DFT results

According to r2SCAN+rVV10, the (100) face of K$_{3}$BiTe$_{3}$ (P2$_{1}$3) (another cut) has a surface energy γ of 0.4 J/m^2.

According to r2SCAN+rVV10, lithium selenogallate (P2/m) has a magnetic moment of 0.0 μB/atom.

According to r2SCAN+rVV10, Cs$_{2}$Ta$_{2}$Te$_{3}$S$_{3}$ (Amm2) has a volume per atom of 31 Å^3/atom.

At the r²SCAN level, the (310) face of Nb$_{3}$OsO (Im$\bar{3}$) shows a surface energy γ of 1.9 J/m^2.

At the PBEsol level, the (01-12) surface of Ca2CuAl2Si3 (P3m1) shows a surface energy γ of 0.8 J/m^2.

According to r2SCAN+rVV10, GaAlSbAs (I212121) has a K$_{0}$ of 65 GPa.

At the PBEsol level, Ba$_{2}$PdPb (P2$_{1}$/m) shows a volume per atom of 35 Å^3/atom.

According to r²SCAN, the (10-12) surface of Zr4SnB2N2 (P63mc) has a surface energy γ of 2.1 J/m^2.